PBEsol run on Mn₂FeCo (P4/mmm) (remark: doubtful) finished: density of states at the Fermi level = 0.967 states/eV per atom